| formula | symmetry | case | method | remark | result |
|---|---|---|---|---|---|
| A-type lanthanum sesquioxide | - | complex of a substitutional germanium impurity at the lanthanum site and a lanthanum vacancy (Ge_La–V_La), charge -2, atom: O with 1 Ge at 1.76 Å and 3 La at 2.53 to 3.06 Å, 1.8 Å from the defect | r2SCAN ΔSCF | such values missed their lab check | O 1s binding energy shift with respect to the corresponding site in the pristine bulk 0.82 eV; O 1s BE shift referenced to the mean over O sites in the pristine host 0.96 eV; O 1s initial-state CLS vs. the equivalent site in defect-free bulk 0.52 eV; final-state contribution to the O 1s core-level shift relative to the same site in the perfect crystal 0.30 eV |
| TiSi2 | Cmcm | free-standing 1.04 nm diameter [100] nanowire, 21 atoms per repeat, as Ti7Si14, 300 K, current along the wire | RPBE on rescaled r2SCAN geometries | not checked against measurements | Sharvin conductance at a Fermi-level offset of -0.2 eV 6.67 G₀; Sharvin conductance at a Fermi-level offset of -0.1 eV 7.79 G₀; Sharvin conductance at a Fermi-level offset of +0.1 eV 4.52 G₀; Sharvin conductance at a Fermi-level offset of +0.2 eV 2.09 G₀ |
| wolfram | Im-3m | randomly distributed substitutional Cl on W sites, c = 12.0/100 per lattice site | LDA on PBEsol geometries | the lattice partly rebuilt itself on relaxing | electronic density of states at the Fermi energy, N(EF) 0.51 states/(eV atom) |
| ZB gallium monoarsenide | - | complex of a substitutional oxygen impurity at the arsenic site and a hydrogen interstitial (O_As–H_i), charge +1, spin 1/2, about Cs symmetry, nucleus: Ga with 4 As at 2.45 Å, 3.93 Å from the atom with the most spin, mean of 2 alike | r2SCAN on HSE06 geometries | this charge is never the stable one; the isotropic part lacks core polarization; in a test radical the isotropic part was over 25% off the all-electron value | isotropic hf interaction constant a of ⁶⁹Ga 77.4 MHz; anisotropic part (A∥ − a_iso)/2 of the ⁶⁹Ga hyperfine interaction 6.07 MHz |
| shorted capacitor of polar (Pca21) Hf0.5Zr0.5O2 (001) on Ti-ended TiN(111) and under Au(111) | - | 8 cation planes thick, ordered alloy, rock-salt TiN and fcc Au strained to fit the film, abrupt single-domain model, polarization counted from cubic fluorite, polarized away from the top interface | LDA on r2SCAN+rVV10 geometries | the same calculation in HSE06 missed its lab check; the film became distorted at an interface | electron barrier Φe at the interface with negative bound polarization charge 2.08 eV; Schottky barrier for electrons ΦBn (P toward the contact) 0.25 eV; hole SBH at the interface on the tail side of the polarization vector 1.93 eV; hole Schottky barrier height with polarization pointing toward the interface 3.76 eV |
| monoclinic ZrO2 | P21/c | Ru on Zr's site, charge +2, spin 1, about C1 symmetry, nucleus: Zr with 7 O at 2.04 to 2.27 Å, 3.45 Å from the atom with the most spin | DD-PBE0 on HSE06 geometries | not checked against measurements; the ground state is unsure | e²qQ/h (⁹¹Zr) -27.9 MHz |
| reaction RuO(EtCp)* → Ru(EtCp)* + O* on Ru(10-15) precovered with 11.8 O per nm² | - | 1.35 nm² surface supercell | rev-vdW-DF2 | the layer rearranges into a higher form than its reference, and a lower one may exist; the search may have missed a lower arrangement of the layer | Ru-O bond length in the transition state (breaking bond) 2.51 angstrom; ν‡ (magnitude of the imaginary frequency, fixed slab) 138 cm^-1; net Bader charge on the adsorbate in the activated complex 0.05 e; ZPE difference between transition state and initial state -0.03 eV |
| clean rhodium (111) surface | - | reaction BH3 → BH2* + H* (dissociative adsorption), surface cell area 0.99 nm² | RPBE//r2SCAN+rVV10 | r2SCAN+rVV10 missed its lab check on barriers; a higher saddle may lie on the way; a lower path may exist; its electronic state is in doubt; other bonds change too; r2SCAN+rVV10's magnetism here may be an artefact; the saddle covers only a later part of the step | surface reaction barrier from the adsorbed reactant, E_act 0.00 eV; transition state energy with respect to the isolated reactants -1.97 eV |
| vanadium(III) nitride | Fm-3m | fully relaxed (001)[110] shear deformation | r²SCAN | in r2SCAN the structure is unstable, or nearly so, even before it's strained | linear-elastic shear modulus 149 GPa |
| wurtzite beryllium monoxide | - | oxygen vacancy (V_O), total spin moment of 0 μB in the 0 charge state and 1 μB in the -1 charge state | r2SCAN + one-dimensional multiphonon theory with HSE06 coupling | one charge is never the lowest (negative U); from an extrapolated curve; such values missed their lab check badly, and real capture can be far faster | direct MPE electron capture cross section at 300 K (initial charge 0) 2e-17 cm² |
| Mo(CO)6 adsorbed on GaN(0001), with NH2 on three in four of the top Ga atoms and NH3 on the rest | - | coverage 0.95 per nm², intact | r2SCAN+rVV10 | not checked against measurements; the slab has an unscreened polarization field | adsorption energy, negative when adsorption is favourable -0.48 eV |
| *CH3OH → *CH2OH + *H on Ni2Al3(10-11) (Al-terminated) | - | - | optB88-vdW//rev-vdW-DF2 | not checked against measurements | energy of reaction with all species adsorbed separately -0.58 eV |
| tin-oxo resist model compound Sn(CH3)(OH)2-OSn(OH)2CH3 undergoing Sn–O cleavage by H3PO4 in aqueous medium | - | 3 additional explicit water molecules, 1 M etchant, pathway in which the metal first binds the incoming group | ωB97M-V/C-PCM//B3LYP-D4 | this method missed its lab check; the change with temperature is unreliable; a deeper minimum may come first, from which it would be higher; rough, as its top isn't a saddle; the metal has fewer neighbors than in many solids, so may react far more easily than its film; the metal may hold too few waters; ωB97M-V's barriers on metals are below measured ones; forms with a further bridge, which can be much lower, were left out | log10 of the pseudo-first-order Eyring rate constant per bond in s⁻¹ at 80 °C and 1 mol/L etchant 10.0; log10 of the pseudo-first-order Eyring rate constant per bond in s⁻¹ at 160 °C and 1 mol/L etchant 10.7 |
| interstitial fluorine just below the silicon-terminated (111) surface of NiSi2 | - | 3 F adatoms per cell (5.9 nm⁻²), the most weakly bound one moved to its preferred subsurface site no deeper than 2.58 Å while the rest remain adsorbed | r2SCAN+rVV10 on rescaled rev-vdW-DF2 geometries | the same calculation in rev-vdW-DF2 missed its lab check on pure metals | energy difference ΔE with respect to F at the surface adsorption site 3.42 eV |
| clean (111)-oriented Cu2O surface | - | Si atom (in Cl2HSi; bonded to H and 2 Cl, and to O of the surface) of reacted SiHCl3 (split into Cl2HSi (on Cu and O) and Cl (on Cu)), areal coverage of 0.81 per square nanometer | r2SCAN ΔSCF on r2SCAN+rVV10 geometries | its lab check passed, but had no case like this; another termination may be more stable; the surface is metastable, as it has a lower form; includes a rearrangement of the slab; other products may be lower; less sure, as electrons probably drifted into a level that the hole pulls down | Si 2p3/2 BE (vs. E_vac of the adsorbate-free surface, one-point calibration to experiment) 108.08 eV |
| InAl3P4 | P-43m | substitutional magnesium impurity at the indium site (Mg_In), ordered phase of the alloy | HSE | - | nearest-neighbor Mg-P distance (charge state -1) 2.49 angstrom; off-center distance of the Mg dopant, charge state -1 0.00 angstrom |
| amorphous gallium zinc oxide with an atomic Ga:Zn ratio of 5:1 | - | O atom (neighbours Ga at 1.84 Å (which has 4 O), Ga at 2.01 Å (4 O), Zn at 2.05 Å (5 O), Ga at 2.23 Å (5 O); 2.58 Å from the defect) at an O vacancy (charge +2; the missing O was bonded to 3 Ga; nearest metals Ga at 2.1 Å, Ga at 2.6 Å, Ga at 2.7 Å, Ga at 2.9 Å and Ga at 3.8 Å) | LAK with a full core hole on r2SCAN geometries | such values missed their lab check; a learned potential made the glass; includes a lasting rearrangement of the glass | O K-edge absorption onset shift relative to the same atom without the defect -0.67 eV; O K-edge absorption centroid shift relative to the same atom without the defect -0.41 eV |
| germanium-I | - | complex of a substitutional sulfur atom and an oxygen interstitial (S_Ge–O_i), at the measured lattice, charge +1, spin 1/2, about C1 symmetry, nucleus: Ge with 4 Ge at 2.44 to 2.45 Å, 6.11 Å from the atom with the most spin | PBEsol on HSE06 geometries | - | spin density integrated over the atom's Voronoi cell 0.018 electrons |
| INT1 for F⁻-mediated Zr–O bond cleavage in Zr(OH)3–OZr(OH)3 (ZrO2 cluster model) in water | - | 2 further explicit waters, etchant at 1 mol/L, a path on which the metal first binds the new group; at this point: with the bond whole and a new group other than water on the metal | ωB97M-V/SMD//B3LYP-D4 | - | Zr(central)–O(leaving) Wiberg index 0.79; intrinsic atomic orbital (IAO) charge on the Zr center 1.71 e; net atomic charge of the leaving O from IAO population analysis -0.87 e; Wiberg bond order of the new Zr–F bond 0.64 |
| anatase-phase TiO2 in which 1 La and 1 P replace Ti atoms in a cell of 16 formula units | - | energetically preferred among sampled configurations, mechanically free, P1 structure, axes a ≤ b of the anatase parent cell | GGA-PBEsol | not checked against measurements | cell length a 3.728 angstrom; lattice parameter b 3.870 angstrom; length of lattice vector c 9.843 angstrom; V per formula unit 35.50 Å³; maximum lattice angle deviation from 90° 0.1 degrees |
| Si0.5Ge0.5(100)-(2×1), with one F on each dimer atom | - | etch step (*Ge)(*Si)(*SiF)GeF + HF(g) → (*Ge)(*Si)GeF2 + *SiHF (HF breaking the Ge-Si dimer bond), at the Ge that starts bonded to F at 1.75, Si at 2.40, Si at 2.47 and Ge at 2.44 Å, whose 2.47 Å bond breaks, 1.22 nm² cell | r2SCAN+rVV10 | its k-points omit Γ, so the gap may be too wide; one random arrangement of the alloy | calculated electronic gap of the starting thin slab model, counting surface states 1.41 eV; calculated transition-state bandgap of the thin slab with surface states 1.38 eV; calculated electronic gap of the thin slab model with surface-bound products, counting surface states 1.51 eV |
| amorphous indium gallium oxide with an atomic In:Ga ratio of 1:1 | - | O atom (bonded to 3 In and 1 Ga; 2.87 Å from the defect) at an O vacancy holding one H (charge +1; as H on metal; the missing O was bonded to 1 In and 2 Ga; nearest metals Ga at 1.6 Å, In at 2.2 Å, Ga at 2.8 Å, In at 3.4 Å and Ga at 3.6 Å) | LAK on r2SCAN geometries | such values missed their lab check; a learned potential made the glass; includes a lasting rearrangement of the glass | C_Q(¹⁷O) -2.88 MHz |
| ruthenium monoaluminide | Pm-3m | complex of an oxygen interstitial and a ruthenium vacancy (O_i–V_Ru), in a hole beside the vacant site | r²SCAN | - | defect relaxation volume (216-site supercell) 5.7 Å³; shortest defect–Al distance 1.78 angstrom; O defect to vacant-site-center distance 2.05 angstrom; Bader charge of the O defect atom -1.48 e |
| low-density amorphous InGaZnO4 (5.53 g/cm³) with one O atom replaced by F | - | fourfold-coordinated O site, originally 1.86 Å from Ga, 1.94 Å from Zn, 2.32 and 2.40 Å from two In | HISS | a learned potential made the glass; not checked against measurements; one site in one model | Fermi level, counted upwards from the conduction band minimum, at which the ion takes two electrons and parts into a neutral O vacancy and a distant ion (charge +1) 0.24 eV |
| *SiBr2N(CH3)2 → *SiBrN(CH3)2 + *Br on Mo5Si3(110) (Si-terminated) | - | - | r2SCAN+rVV10//rev-vdW-DF2 | the same calculation in rev-vdW-DF2 missed its lab check | activation barrier relative to the adsorbed reactant 0.31 eV |
| gaseous W(NH2)2F4 | - | - | ωB97X-D3(BJ) | - | electric dipole moment 5.47 D |
| gaseous YCp2(SiH3) | - | name: bis(cyclopentadienyl)(silyl)yttrium | ωB97M-V//ωB97X-D3(BJ) | - | change in cation energy upon geometry optimization from the neutral structure (cation rearranges) -0.73 eV; anion relaxation energy (E_relaxed − E_neutral geometry) -0.11 eV |
| h-boron nitride | - | complex of a substitutional aluminum impurity at the boron site and a substitutional carbon impurity at the boron site (Al_B–C_B), at the measured lattice, charge 0, spin 1/2, about C1 symmetry, nucleus: B with 3 N at 1.43 to 1.44 Å, 2.47 Å from the atom with the most spin | HSE | in a test radical the isotropic part was over 25% off the all-electron value | ¹¹B Fermi contact term A_iso 2.33 MHz; dipolar hyperfine coupling T of ¹¹B (A∥ = a_iso + 2T) 1.86 MHz |
| amorphous SiO2 surface bearing 1.4 free OH groups per square nanometer | - | etch step (*O)SiF3 + H2O(g) → *OH + SiF3(OH)(g) (H2O breaking the last Si-O back bond; once the site has reacted with 2 HF), Si site with initial Si-F bond lengths of 1.56, 1.57 and 1.58 Å and Si-O of 1.59 Å, cleavage of the 1.59 Å bond, 1.45 nm² surface cell | HSE06-D3(BJ)//r2SCAN+rVV10 with a ωB97M-V cluster correction | r2SCAN+rVV10 missed its lab check on barriers; a higher saddle may lie on the way; one patch of a glass that a learned potential made; one site of one small amorphous model; the surface is metastable, as it has a lower form | E(TS) − E(adsorbed reactants) 1.15 eV; barrier height relative to the separated reactants 0.58 eV; Ea,rev (from adsorbed products) 1.03 eV |
| the reaction Si3H8* → SiH3SiH2SiH2* + H* on Ru/Si-terminated CsCl-type RuSi(110) precovered with 14.4 Si per nm² | - | 0.97 nm² cell | optB88-vdW//rev-vdW-DF2 | the same calculation in rev-vdW-DF2 missed its lab check on clean surfaces' barriers; the clean surface was searched harder than the layer; it binds differently on the clean surface | transition-state destabilization relative to the clean surface, both energies referenced to the gas (positive = less stable) 2.95 eV |
| pristine Cu(111) slab | - | band of the symmetric Mo-Cl stretch of Cl bonded to Cu and Mo (one mode per cell) at the reacting site after the step MoOCl4 → MoOCl3* + Cl*, 0.9 nm² supercell | r2SCAN+rVV10 | such values missed their lab check in r2SCAN+rVV10; the product may have lower forms | harmonic frequency 311 cm^-1 |
| Si substituting for Ru at the coincidence interface of RuAl(110) with Si-terminated 3C-SiC(111) | - | solute coverage 1 atom per 1.64 nm², 13:20 coincidence cell, 16.1° rotation, SiC strained 0.8% and -1.3% | RPBE | not checked against measurements; an idealized interface, with no sites tried inside the SiC | minimum segregation energy over all sites, relative to a substitutional site in bulk RuAl (negative if bound) -0.67 eV |